Simulation summary

We ran rev-vdW-DF2 on Mo(110) with adsorbed CCCCC (remark: this method missed its lab check) and found that its formation energy (against CH4(g) and H2(g)) is 5.71 eV.